Calculated properties

amorphous In-Ga-Zn-O (In:Ga:Zn = 2:1:3), O atom (bonded to 2 In and 2 Zn at 1.94 to 2.28 Å), no defects, quench #6 by LAK on r²SCAN geometries (remark: such values missed their lab check; a learned potential made the glass) => ¹⁷O NMR quadrupolar coupling parameter C_Q 1.39 MHz
amorphous In-Ga-Zn oxide (In:Ga:Zn = 2:3:1), O atom (bonded to 2 In, 1 Ga and 1 Zn; 3.32 Å from the defect) at an O vacancy (charge +2; the missing O was bonded to 1 In, 2 Ga and 1 Zn; nearest metals In at 2.0 Å, Ga at 2.0 Å, Zn at 2.2 Å, Ga at 2.4 Å and Ga at 3.4 Å) by HSE06 on r²SCAN geometries (remark: such values missed their lab check; a learned potential made the glass; includes a lasting rearrangement of the glass; the sign means little, as η is near 1) => ¹⁷O NMR quadrupolar coupling parameter C_Q -2.21 MHz
a-InZnO (In:Zn = 2:1), O atom (bonded to 2 In and 1 Zn; 2.39 Å from the defect) at an O vacancy (charge 0; the missing O was bonded to 3 In and 1 Zn; nearest metals Zn at 1.8 Å, In at 1.8 Å, In at 2.5 Å, In at 2.7 Å and Zn at 3.8 Å) by r2SCAN (remark: such values missed their lab check; a learned potential made the glass) => ¹⁷O NMR quadrupolar coupling parameter C_Q 4.11 MHz, EFG asymmetry parameter η 0.40
amorphous-phase Ga$_2$O$_3$, O atom (bonded to 3 Ga; to 4 Ga without the defect; 3.41 Å from the defect) at interstitial H (charge -1; as a hydroxyl; nearest metals Ga at 2.5 Å, Ga at 2.5 Å, Ga at 2.7 Å, Ga at 2.9 Å and Ga at 3.1 Å) by r2SCAN (remark: such values missed their lab check; a learned potential made the glass; metals trap two of the electrons) => ¹⁷O NMR quadrupolar coupling parameter C_Q 5.65 MHz, EFG asymmetry parameter η 0.25